Q: What does transition-state theory on HSE06-D3(BJ)//r²SCAN+rVV10 give for RuO4 adsorbed on a full inhibitor layer of pivalic acid (bound by tBuCOOH + OH* → C5H9O2* + H2O; 0.7 per nm²) on methylated a-SiO2 (SiOCH model) with 2.8 Si-CH3 and 1.4 OH per nm² (1.45 nm² cell, gas at 10 Pa) (remark: not checked against measurements; one patch of a glass that a learned potential made; the slab may have a lower form; with estimated vibrations)?
A: The log10 of the equilibrium fractional coverage by the intact molecule, ignoring reactions (250 °C) is -5.7.

Q: What does transition-state theory on rev-vdW-DF2//r²SCAN+rVV10 give for tetrakis(dimethylamido)hafnium adsorbed on a full inhibitor layer of hexanethiol (bound by HexSH → C6H13S* + ½ H2; 6.1 per nm²) on clean tungsten (110) surface (1.48 nm² cell, gas at 10 Pa) (remark: not checked against measurements; with estimated vibrations)?
A: The log10 of the equilibrium fractional coverage by the intact molecule, ignoring reactions (250 °C) is -12.9.

Q: What does transition-state theory on r²SCAN+rVV10 give for MoO2Cl2 adsorbed on a full inhibitor layer of bis(dimethylamino)dimethylsilane (bound by SiMe2(NMe2)2 → SiC6H17N2* + ½ H2; 1.9 per nm²), less one molecule per cell, on clean ruthenium (0001) surface (1.57 nm² cell, gas at 10 Pa) (remark: not checked against measurements; with estimated vibrations)?
A: The log10 of the equilibrium fractional coverage by the intact molecule, ignoring reactions (400 °C) is 0.0.